We ran LDA on ordered In$_{0.5}$Ga$_{0.5}$Sb in Pmc2$_{1}$, #26 (remark: doubtful: it includes the strain energy of another functional's geometry) and found that its ΔE$_{f}$ is -0.1 eV per atom.

When the (10-10) surface plane of Ag1 Al1 Sc4 Zn2 in R-3m, #166 (6.8-Å-thick slab) is calculated with PBEsol, the work function φ is 3.5 eV.

When the (001) surface plane of Ag1 S8 V4 in I-4m2, #119 (4.8-Å-thick slab) is calculated with PBEsol, the surface energy σ is 0.4 J/m².

When a two-dimensional crystal of Ga1 Rh1 Se3 in P2$_{1}$/m, #11 (2-layer stack) is calculated with rVV10 (remark: doubtful: differences from other cells or methods may come from unequal k-meshes, smearings or other settings), the cleavage energy E$_{cl}$ is 0.4 J/m².

We ran PBEsol on the neutral v$_\text{Ba}$ defect in melilite-type Ba$_{2}$FeGe$_{2}$O$_{7}$ (48-atom simulation cell) and found that its calculated maximum gap around the Fermi energy is 0.998 eV and its calculated energy gap between occupied and unoccupied states is 0.000 eV.

We ran vdW-DF2 on Ir4 Ru5 in I4/mmm, #139 and found that its calculated band gap E$_{g}$ is 0.0 eV.

We ran HSE06 on the (001) surface plane of tetragonal lithium yttrium tetrafluoride (13.3-Å-thick slab) and found that its calculated lowest direct bandgap is 9.089 eV. Measurements on bulk LiYF4 (scheelite, I41/a) find a band gap of 10.0 eV.

When the (10-11) surface of CaSnO3 in R-3 (9.1 Å film) is calculated with r2SCAN+rVV10+SOC, the surface energy σ is 1.6 J/m².

When the W$_\text{Ti}$ defect (site 1 of 4) in C1 N4 Ti8 in P-4m2, #115 (site fraction 1/16) is calculated with r2SCAN+rVV10, the substitution energy E$_{sub}$ is 1.9 eV.

We ran r2SCAN+rVV10 on Br1 H1 Pb1 Se1 in C2/m, #12 and found that its lattice parameter a is 11.54 Å, its b-axis lattice constant is 4.338 Å and its c-axis lattice parameter is 9.094 Å.

When the (0001) surface plane of Co (cobalt metal) in R-3m, #166 (6.7-Å-thick slab) is calculated with PBEsol (remark: doubtful), the DOS spin polarization near E$_{F}$ is -80.12 %.

When a neutral Al interstitial in CsAlC2O6 in R-3 (40-atom cell, from the pure elements) is calculated with r2SCAN, the defect formation energy is 2.8 eV.

When the neutral v$_\text{Pt}$ defect (8-fold site) in Hf5 Pt3 in I4/mcm, #140 (32-atom simulation cell) is calculated with PBEsol, the electronic DOS in a window of about ±0.4 eV centered on the Fermi energy is 1.062 states/eV per atom.

When the neutral Cd$_\text{i}$ defect in Cd1 Se1 Te1 Zn1 in R3m, #160 (28-atom simulation cell) is calculated with GW (G0W0@r2SCAN), the calculated maximum gap around the Fermi energy is 1.510 eV and the calculated energy gap between occupied and unoccupied states is 1.510 eV.

We ran PBEsol on As1 Ge2 O7 Sn2 in Cm, #8 (two solute atoms far from each other) and found that its pair interaction energy E$_{int}$ (negative values indicate attraction) is -1.362 eV.

When a two-dimensional crystal of Hf5 S1 Se8 Te1 in Cm, #8 (2-layer stack) is calculated with LDA, the calculated band gap E$_{g}$ is 0.3 eV.

We ran PBEsol on K1 Li1 Te1 in P4/nmm, #129 (remark: doubtful) and found that its hole conductivity effective mass (directional harmonic mean) is 0.610 m0.

When the Hg$_\text{Zn}$ defect in N1 Ti2 Zn1 in P6$_{3}$/mmc, #194 (Hg doping level: 25%) is calculated with sX-LDA, the electronic DOS in a window of about ±0.4 eV centered on the Fermi energy is 0.416 states/eV per atom.

When the (010) surface of Cs2PbSn2Te4 in C2/m (8.8 Å film) is calculated with optPBE-vdW (remark: doubtful: it includes the strain energy of another functional's geometry), the surface energy σ is 0.3 J/m².

When the (11-20) surface plane of Dy1 Li1 Se2 in R-3m, #166 (4.0-Å-thick slab) is calculated with EV93, the E$_{vac}$ − E$_{VBM}$ is 4.9 eV.

When the (100) surface plane of C1 Ge1 Si2 in C2, #5 (17.2-Å-thick slab) is calculated with r2SCAN, the CBM depth below vacuum is 4.7 eV.

We ran vdW-DF3-opt1 on a (11-20) thin film of Al5 Co2 Ni1 Ru2 (~8 Å thick, indexed on the ordered crystal's axes, outermost Al replaced by Ga) and found that its work function φ is 5.0 eV.

When the N$_\text{O}$ defect (site 1 of 3) in La$_{2}$Si$_{2}$O$_{7}$ (lanthanum pyrosilicate) in C2/m, #12 (site fraction 1/21) is calculated with r2SCAN+D3(BJ)-ATM, the net μ$_{spin}$ per cell is 1 μ_B and the largest on-site spin moment is 0.605 μ_B.

We ran r2SCAN on the (100) surface of CaAg2GeSi in I4mm (8.5 Å film) and found that its work function φ is 3.9 eV.